crystal; method; remark; work of separation [J/m2]
ZrIr3(111) (Pm-3m) grown on HfS2(0001) (P-3m1); r2SCAN+rVV10; this method failed a lab check: work of separation; 1.48
TaTe2(20-1) (C2/m) grown on Cu2WS4(001) (I-42m); r2SCAN+rVV10; this method failed a lab check: work of separation; 0.26